* CaBi<sub>2</sub>Se<sub>2</sub>S<sub>2</sub> [R-3m]: DFT (r2SCAN) magnetic moment 0.00 μB/atom
* LiOCN [Cm]: DFT-PBE volume 12.9 Å³/atom
* Na4SiO4 [P-1]: an optimally tuned hybrid theoretical band gap 7.12 eV
* TlGaSnSe4 [P2]: DFT (r2SCAN) magnetic moment 0.00 μB/atom
* Ca<sub>2</sub>CoNiSi<sub>6</sub> [Amm2]: DFT (r2SCAN) (remark: the magnetic order is undecided) magnetic moment 0.00 μB/atom
* TiCu<sub>2</sub>Zn [Fm-3m]: DFT (r2SCAN) density 7.64 g/cm³, energy above competing phases -25 meV/atom, cohesive energy 3.68 eV/atom, states at Fermi level 0.39 per eV per atom
* CsTlPdF6 [F-43m]: DFT (r2SCAN) electronic permittivity by r2SCAN 2.67
* Y<sub>2</sub>MgSi<sub>2</sub> [P4/mbm]: DFT-PBE volume 21.7 Å³/atom